Q: What does DFT-LDA give for PtCu4 in I4/m (remark: doubtful: it includes the strain energy of another functional's geometry)?
A: The heat of formation is -0.1 eV/atom.

Q: What does BEEF-vdW give for NbCuAl in I4mm, no. 107 (remark: doubtful: it includes the strain energy of another functional's geometry)?
A: The heat of formation is -0.2 eV/atom.

Task: estimate the r²SCAN result for BaNi2Ge in R-3m, no. 166.
Answer: heat of formation -0.4 eV/atom

Q: What does r2SCAN+SOC give for Nb8Ir in Fmmm (remark: doubtful: it includes the strain energy of another functional's geometry)?
A: The heat of formation is -0.2 eV/atom.